Simulation summary

Q: What does PBEsol give for random substitution of aluminum by titanium in RuAl (ruthenium aluminide) (Pm-3m, No. 221) (6.1 defects per 100 lattice sites, i.e. 12% of the Al sublattice)?
A: The closest Ti···Ti contact is 3.02 angstrom, the smallest separation between any titanium atom and its nearest aluminum neighbour is 2.93 angstrom, the smallest separation between any titanium atom and its nearest ruthenium neighbour is 2.56 angstrom, the closest Al···Al contact is 2.95 angstrom, the smallest separation between any aluminum atom and its nearest ruthenium neighbour is 2.56 angstrom and the closest Ru···Ru contact is 2.93 angstrom.